First-principles data

Formula; Case; Method; Lowest Wiberg bond order from Fe to the ligand's carbonyl O; Highest Wiberg bond order from Fe to the ligand's carbonyl O; Lowest Wiberg bond order from Fe to water; Highest Wiberg bond order from Fe to water
aqueous [Fe(C5HF6O2)(H2O)4]²⁺; "octahedral, sextet, ligand bound by 2 carbonyl O; ligand, in any protonation state: hexafluoroacetylacetonate"; ωB97M-V/SMD//B3LYP-D4 with no outer waters; 0.31; 0.34; 0.24; 0.25